Simulation summary

tetragonal P4mm BaTiO$_{3}$ (001) grown on a SrO-terminated SrRuO$_{3}$(001) bottom electrode and capped with an Au(001) top electrode, in short circuit, 17 cation planes thick, ending in TiO2, cubic perovskite SrRuO3 and fcc Au strained to fit the film, abrupt single-domain model, polarized away from the top interface, reached by spontaneous reversal from the opposite polarity, planes counted from the interface that the polarization points away from
functional: r²SCAN+rVV10
remark: not checked against measurements
DOS at the Fermi level in cation layer 13: 0.00053 per eV per cation
DOS at the Fermi level in cation layer 14: 3.7e-05 per eV per cation
DOS at the Fermi level in cation layer 15: 0.0060 per eV per cation
DOS at the Fermi level in cation layer 16: 0.0012 per eV per cation
DOS at the Fermi level in cation layer 17: 0.080 per eV per cation

a shorted capacitor of tetragonal (P4mm) KNbO3 (001) between Fe(001) electrodes, 17 cation planes thick, ending in NbO2, bcc Fe strained to fit the film, abrupt single-domain model, planes counted from the interface that the polarization points away from
functional: r²SCAN+rVV10
remark: not checked against measurements
DOS at the Fermi level in cation layer 13: 0.071 per eV per cation
DOS at the Fermi level in cation layer 14: 0.0019 per eV per cation
DOS at the Fermi level in cation layer 15: 0.15 per eV per cation
DOS at the Fermi level in cation layer 16: 0.0049 per eV per cation
DOS at the Fermi level in cation layer 17: 0.19 per eV per cation